Simulation summary

With DD-PBE0 on HSE06 geometries, we obtain for the (Be_{Ga} + Mg_{Ga}) complex in beta-gallium(III) oxide (charge -1, spin 1/2, on the Ga site with 4 O at a mean 1.84 Å and the Ga site with 6 O at a mean 2.00 Å, about C1 symmetry, nucleus: Be with 4 O at 1.63 to 1.73 Å, part of the defect, 1.73 Å from the atom with the most spin) an isotropic ⁹Be hyperfine coupling a of 3.49 MHz, an axial ⁹Be hyperfine coupling b (A∥ = a + 2b) of -1.31 MHz, a quadrupole coupling eQVzz/h of ⁹Be of 0.77 MHz and a net spin on the atom (in its Voronoi cell) of -0.009 electrons.